DFT results

Crystal	Symmetry	System	Theory	Remark	Result
TiSiN2O	Cc	(010) surface, 5.8 Å film	DFT (r2SCAN)	-	ionization potential 5.40 eV
KPZn	P6₃/mmc	neutral K vacancy, -1% biaxial (0001) strain, 24-atom supercell, elemental reference states	DFT (r2SCAN)	doubtful: it includes the strain energy of another functional's geometry	defect formation energy 2.06 eV
Ca₂InN	Cmcm	C substitutional on N, x_C = 25%	DFT (PBE)	doubtful	density of states within about 0.4 eV of the Fermi level 0.515 states/eV per atom
SSeW	-	neutral Se-on-S antisite defect in a sheet, 36-atom simulation cell, biaxially strained in-plane by -1%	HSE06@PBE	doubtful	electron affinity 2.99 eV